CsNaMgO2 (space group #15) by r²SCAN -> CBM effective mass 0.35 m0
Ti2N2O (space group #139) by vdW-DF3-opt1 (remark: doubtful) -> CBM effective mass 0.25 m0
MgCd2HgS2Se2 (space group #6) by r²SCAN+D4 -> CBM effective mass 0.14 m0
La4InAgS8 (space group #216) by GGA-PBEsol -> CBM effective mass 0.21 m0
GaAl6P7 (space group R3m) by LDA -> CBM effective mass 0.32 m0
Ba3PCl3 (space group #221) by PBEsol+D3(BJ)+SOC -> CBM effective mass 0.39 m0
Sr2H3Br (space group #164) by SOGGA -> CBM effective mass 0.48 m0
KSrRhH6 (space group F-43m) by LDA -> CBM effective mass 0.59 m0